LDA run on MgSc2Sn2 (No. 127) finished: electronic density of states near the Fermi level (within about 0.2 eV) = 0.467 states/eV per atom